Computed values

HISS + one-dimensional multiphonon theory with HSE06 coupling run on β-Si3N4, substitutional chromium on the silicon site (CrSi), net spin 3 μB at charge -1 and 4 μB at charge -2 (remark: such values missed their lab check badly, and real capture can be far faster) finished: direct non-radiative multiphonon capture cross-section for electrons at room temperature, defect initially in charge state -1 = 1.9e-22 cm²
CCSD(T)//PBE0-D3(BJ) run on gas-phase reaction RuCpMe(CO)2 → RuMe(CO)2 + Cp (remark: not checked against measurements) finished: reaction enthalpy for bond cleavage at 298 K = 445.4 kJ/mol
PBEsol + harmonic transition-state theory on rescaled r2SCAN geometries and vibrations run on W in Im-3m, cubic, fluorine hopping between interstitial positions (remark: not checked against measurements; most of the impurity would be trapped at vacancies, so a measured diffusivity would be lower) finished: log10 diffusivity (m²/s, T = 100 °C) = -11.4, log10 diffusivity (m²/s, T = 400 °C) = -9.5, log10 diffusivity (m²/s, T = 800 °C) = -8.5, activation energy for diffusion from the Arrhenius slope at 400 °C = 0.33 eV, log10 D0 (D0 in m²/s, T = 400 °C) = -7.0
r2SCAN+rVV10 run on (La, F) co-doped rutile TiO2 with 1 La replacing Ti and 1 F replacing O in 16 formula units, lowest arrangement found, stress-free, space group Cm, the ideal rutile cell's axes a ≤ b (remark: not checked against measurements; the rutile cell is partly reconstructed; the rutile cell can't hold a distortion that may lower it; undoped rutile TiO2 comes out much too soft; includes local shifts around the defects) finished: site-averaged Ti polar displacement δa = 0.047 Å, avg. Ti polar shift ∥ b = 0.020 Å, average Ti polar off-centering along c = 0.000 Å